{"compound": "InGa3N4", "space_group": "Amm2", "system": "neutral N vacancy (next to 3 Ga and 1 In), under -0.5% of biaxial strain in the (010) plane ({110} on the underlying cubic axes), 32-atom cell", "method": "DFT (PBE)", "average outward displacement of the defect's nearest neighbors [angstrom]": -0.013, "max. displacement of host atoms [angstrom]": 0.414}
{"compound": "4H-SiC", "system": "point defect Vac_{C}× (site 1 of 2), 32-atom cell", "method": "DFT (PBE)", "average outward displacement of the defect's nearest neighbors [angstrom]": 0.035, "max. displacement of host atoms [angstrom]": 0.060}
{"compound": "In2PAs", "space_group": "Cm", "system": "neutral In vacancy (site 5 of 6), 24-atom cell", "method": "DFT (PBE)", "average outward displacement of the defect's nearest neighbors [angstrom]": -0.184, "max. displacement of host atoms [angstrom]": 0.296}
{"compound": "ordered Sc₀.₇₅In₀.₂₅N", "space_group": "R3̄m", "system": "point defect Vac_{Sc}× (site 1 of 2), 32-atom cell", "method": "DFT (PBEsol)", "average outward displacement of the defect's nearest neighbors [angstrom]": 0.135, "max. displacement of host atoms [angstrom]": 0.135}
{"compound": "SiO₂", "space_group": "Pna2₁", "system": "point defect Vac_{O}× (site 1 of 2), 24-atom cell", "method": "DFT (PBE)", "average outward displacement of the defect's nearest neighbors [angstrom]": -0.305, "max. displacement of host atoms [angstrom]": 0.686}
{"compound": "ordered Sc₀.₅In₀.₅N", "space_group": "R3̄m", "system": "point defect Vac_{N}× (next to 6 Sc), 32-atom cell", "method": "DFT (PBE)", "average outward displacement of the defect's nearest neighbors [angstrom]": 0.073, "max. displacement of host atoms [angstrom]": 0.073}
{"compound": "CsAsSe₂", "space_group": "P2₁/c", "system": "point defect Vac_{As}× (site 1 of 2), 32-atom cell", "method": "DFT (PBEsol)", "average outward displacement of the defect's nearest neighbors [angstrom]": -0.796, "max. displacement of host atoms [angstrom]": 2.233}
{"compound": "AgCu4Al5", "space_group": "C2/m", "system": "neutral Cu vacancy (11-fold site), 30-atom cell", "method": "DFT (PBE)", "average outward displacement of the defect's nearest neighbors [angstrom]": -0.053, "max. displacement of host atoms [angstrom]": 0.263}
{"compound": "VW2N3", "space_group": "R32", "system": "neutral V vacancy, 24-atom cell", "method": "DFT-LDA", "average outward displacement of the defect's nearest neighbors [angstrom]": 0.071, "max. displacement of host atoms [angstrom]": 0.079}
{"compound": "antifluorite Ca₂Ge", "system": "point defect Vac_{Ge}×, 48-atom cell", "method": "r2SCAN meta-GGA", "average outward displacement of the defect's nearest neighbors [angstrom]": 0.123, "max. displacement of host atoms [angstrom]": 0.123}
{"compound": "Al4P3As", "space_group": "Cm", "system": "neutral P vacancy (site 3 of 3), 32-atom cell", "method": "DFT (PBEsol)", "average outward displacement of the defect's nearest neighbors [angstrom]": -0.177, "max. displacement of host atoms [angstrom]": 0.623}
{"compound": "monoclinic KO3Cl", "space_group": "P21/m", "system": "neutral O vacancy (2-fold site), 40-atom cell", "method": "DFT (PBEsol)", "average outward displacement of the defect's nearest neighbors [angstrom]": -0.052, "max. displacement of host atoms [angstrom]": 0.209}
{"compound": "Cd₃Al₂SnO₈", "space_group": "Cm", "system": "point defect Vac_{Cd}× (site 2 of 3), 28-atom cell", "method": "DFT (PBEsol)", "average outward displacement of the defect's nearest neighbors [angstrom]": 0.076, "max. displacement of host atoms [angstrom]": 0.112}
{"compound": "ZnSiO₃", "space_group": "C2/m", "system": "point defect Vac_{O}× (site 3 of 3), 30-atom cell", "method": "DFT (PBEsol)", "remark": "doubtful: the result may have an error that comes from the set-up or the analysis", "average outward displacement of the defect's nearest neighbors [angstrom]": -0.199}
{"compound": "Ta₂NbVO₁₀", "space_group": "Pm", "system": "point defect Nb_{Ta}× (site 1 of 2), 28-atom cell", "method": "DFT (PBEsol)", "average outward displacement of the defect's nearest neighbors [angstrom]": 0.002, "max. displacement of host atoms [angstrom]": 0.024}
{"compound": "In₂Ga₂Se₃Te", "space_group": "P3m1", "system": "point defect Te_{Se}× (site 3 of 3), 32-atom cell", "method": "PBE+D3(BJ)", "average outward displacement of the defect's nearest neighbors [angstrom]": 0.077, "max. displacement of host atoms [angstrom]": 0.077}
{"compound": "TiMoS₄", "space_group": "P6̄m2", "system": "point defect Vac_{Mo}×, 24-atom cell", "method": "PBE+D3(BJ)", "average outward displacement of the defect's nearest neighbors [angstrom]": 0.036, "max. displacement of host atoms [angstrom]": 0.057}
{"compound": "ScInAl₂O₆", "space_group": "R3", "system": "point defect Vac_{In}×, 40-atom cell", "method": "DFT (PBEsol)", "average outward displacement of the defect's nearest neighbors [angstrom]": 0.141, "max. displacement of host atoms [angstrom]": 0.431}
{"compound": "MgRuN₂", "space_group": "R3m", "system": "point defect Vac_{Mg}×, 28-atom cell", "method": "r2SCAN meta-GGA", "average outward displacement of the defect's nearest neighbors [angstrom]": 0.034, "max. displacement of host atoms [angstrom]": 0.297}
{"compound": "InGa₃AlSb₅", "space_group": "Cm", "system": "point defect Al_{Ga}× (site 2 of 3), 30-atom cell", "method": "DFT (PBE)", "average outward displacement of the defect's nearest neighbors [angstrom]": 0.004, "max. displacement of host atoms [angstrom]": 0.006}
{"compound": "Ni₂SbPS₆", "space_group": "P31m", "system": "point defect Vac_{Ni}×, 30-atom cell", "method": "rev-vdW-DF2", "average outward displacement of the defect's nearest neighbors [angstrom]": 0.091, "max. displacement of host atoms [angstrom]": 0.182}
{"compound": "ZrTi2N3", "space_group": "P-3m1", "system": "neutral Zr-on-Ti antisite, 24-atom cell", "method": "DFT (PBE)", "average outward displacement of the defect's nearest neighbors [angstrom]": 0.057, "max. displacement of host atoms [angstrom]": 0.062}
{"compound": "Pb2SnS3", "space_group": "P-3m1", "system": "neutral Sn vacancy, 24-atom cell", "method": "DFT (PBEsol)", "average outward displacement of the defect's nearest neighbors [angstrom]": 0.054, "max. displacement of host atoms [angstrom]": 0.071}
{"compound": "LiPtAl₂", "space_group": "Fm3̄m", "system": "point defect Al_{Pt}×, 32-atom cell", "method": "r2SCAN meta-GGA", "average outward displacement of the defect's nearest neighbors [angstrom]": 0.096, "max. displacement of host atoms [angstrom]": 0.096}
{"compound": "Hf2NbN3", "space_group": "Immm", "system": "neutral Nb-on-Hf antisite, 30-atom cell", "method": "DFT (PBEsol)", "average outward displacement of the defect's nearest neighbors [angstrom]": 0.032, "max. displacement of host atoms [angstrom]": 0.093}
{"compound": "ordered Bi₂Se₁.₅Te₁.₅", "space_group": "Cm", "system": "point defect Vac_{Te}× (site 1 of 3), 30-atom cell", "method": "r²SCAN+D3(BJ)", "average outward displacement of the defect's nearest neighbors [angstrom]": -0.204, "max. displacement of host atoms [angstrom]": 0.310}
{"compound": "Li3Ag", "space_group": "Fm-3m", "system": "neutral Ag vacancy, 32-atom cell", "method": "DFT-LDA", "average outward displacement of the defect's nearest neighbors [angstrom]": -0.047, "max. displacement of host atoms [angstrom]": 0.189}
{"compound": "Zr₂WMoS₈", "space_group": "P3m1", "system": "point defect Vac_{S}× (site 4 of 8), 36-atom cell", "method": "PBE+D3(BJ)", "average outward displacement of the defect's nearest neighbors [angstrom]": 0.032, "max. displacement of host atoms [angstrom]": 0.253}
{"compound": "YHfFe₄", "space_group": "F4̄3m", "system": "point defect Vac_{Hf}×, 24-atom cell", "method": "DFT (PBEsol)", "average outward displacement of the defect's nearest neighbors [angstrom]": 0.003, "max. displacement of host atoms [angstrom]": 0.429}
{"compound": "GaAl₅As₆", "space_group": "P3m1", "system": "point defect Vac_{As}× (site 1 of 6), 36-atom cell", "method": "DFT (PBEsol)", "average outward displacement of the defect's nearest neighbors [angstrom]": -0.323, "max. displacement of host atoms [angstrom]": 0.500}
{"compound": "RuIn₂", "space_group": "Fddd", "system": "point defect Vac_{In}×, 24-atom cell", "method": "DFT (PBEsol)", "average outward displacement of the defect's nearest neighbors [angstrom]": -0.067, "max. displacement of host atoms [angstrom]": 0.722}
{"compound": "MoNbS₂Se₂", "space_group": "P3m1", "system": "point defect Vac_{S}× (next to 3 Mo), 24-atom cell", "method": "PBE+D3(BJ)", "average outward displacement of the defect's nearest neighbors [angstrom]": -0.013, "max. displacement of host atoms [angstrom]": 0.061}